formula  space group  case  method  remark  log10 of the vacancy concentration per host atom required to trap 50% of the N at 100 °C  log10 of the vacancy concentration per host atom required to trap 50% of the N at 400 °C  log10 of the vacancy concentration per host atom required to trap 50% of the N at 800 °C
NiSi₂  No. 225  N bound to the Ni vacancy  PBEsol on rescaled r2SCAN geometries  not checked against measurements  -16.6  -9.4  -6.1